Calculated properties

With r2SCAN+rVV10, we obtain for the band of the rock of PH2 bonded to Si (one mode per cell) at the reacting site after the step PH3(g) → PH2* + H* (at two bonded surface atoms (bare Si and bare Si)) on Si(110) surface with all other sites capped by H (1.3 nm² supercell) (remark: the product may have lower forms) a harmonic frequency of 684 cm⁻¹. Calculations on the band of the symmetric Si-Cl stretch of Cl bonded to Si (mixed with the skeletal bend at Si bonded to C, two Cl and O; one mode per cell) at the reacting site after the step O-H* + Si(nPr)Cl3 → O-Si(nPr)Cl2* + HCl on Q³ α-cristobalite SiO2(101) surface (4.9 SiOH nm⁻²) (1.6 nm² supercell) with r2SCAN+rVV10 (remark: such values missed their lab check in r2SCAN+rVV10; the product may have lower forms) yield a harmonic frequency of 503 cm⁻¹ and a harmonic frequency with H replaced by D of 480 cm⁻¹.